Within PBEsol, aluminum replacing carbon in 4H-SiC (hexagonal C position in the 4H lattice, charge q = +1, 2 unpaired e⁻) (remark: its small supercell probably lowers the symmetry; from a small supercell, whose images affect the defect strongly) is found to have a nearest-neighbor Al–Si distance of 2.21 Å, a distance from Al to each of its 2nd to 3rd closest Si neighbors of 2.25 Å and a 4th shortest Al–Si interatomic distance of 2.26 Å. Interstitial aluminum in zinc-blende GeSi (F4̄3m, No. 216) (modeled as ordered, charge state q = +1) was studied in r²SCAN, where its shortest Al–Si distance around Al (×4) equals 2.50 Å, its Al–Si bond-stretching force constant (4 nearest Si neighbours) equals 4.7 eV/Å², its shortest Al–Ge distance around Al (×6) equals 2.84 Å and its Al–Ge bond-stretching force constant (6 nearest Ge neighbours) equals 1.8 eV/Å².